ditungsten carbide in #162, Au substitutional on W | PBEsol on r²SCAN geometries (remark: not checked against measurements) | Au impurity formation energy, referenced to bulk Au and bulk W 2.71 eV
an extra Mg atom in amorphous TiN, relaxed from the largest voids, mean over sites | PBEsol on r²SCAN geometries (remark: not checked against measurements; a learned potential made the glass; an estimate, as the glass settled further at some sites) | heat of solution relative to bulk Mg -0.08 eV
trinickel silicide in #221, Fe substitutional on Si | RPBE on r²SCAN geometries (remark: not checked against measurements) | Fe impurity formation energy, referenced to bulk Fe and bulk Si 1.73 eV
interstitial Co atom in a-SiOₓ (x = 1.75), charge +3, Fermi level at mid-gap, mean over cells' lowest sites | DD-PBE0 on r²SCAN geometries (remark: not checked against measurements; the glass is a bond-switching model; charge or spin leaves the guest in some cells; this method may prefer other sites) | solution energy referenced to the isolated Co atom 4.21 eV
interstitial Ti in amorphous HfAl2O5, charge +4, Fermi level at mid-gap, mean over cells' lowest sites | r²SCAN+rVV10 on r²SCAN geometries (remark: not checked against measurements; a learned potential made the glass; the glass settled further in some cells) | heat of solution relative to bulk Ti -3.26 eV | solution energy referenced to the isolated Ti atom -8.14 eV
an extra Rh atom in amorphous Nb2O5, charge -1, Fermi level at mid-gap, mean over cells' lowest sites | PBEsol on r²SCAN geometries (remark: not checked against measurements; a learned potential made the glass; the glass settled further in some cells) | heat of solution relative to bulk Rh 2.99 eV | solution energy referenced to the isolated Rh atom -3.68 eV
ZrSi2 in Cmcm, Re on Si's site, the lowest of the inequivalent sites, rich limits set by the pure elements or spontaneous vacancies, ignoring other compounds | r2SCAN meta-GGA (remark: not checked against measurements) | solution energy of Re under Zr-rich conditions, relative to bulk Re 1.36 eV | solution energy of Re under Si-rich conditions, relative to bulk Re 2.15 eV
titanium in #194, interstitial Li atom | PBEsol on r²SCAN geometries (remark: not checked against measurements) | dissolution energy of Li, referenced to bulk Li 2.70 eV